First-principles data

cubic perovskite CoTlF₃
functional: r2SCAN+U
mean on site force constant (Tl): 44 N/m
mean on site force constant (Co): 173 N/m
mean on site force constant (F): 73 N/m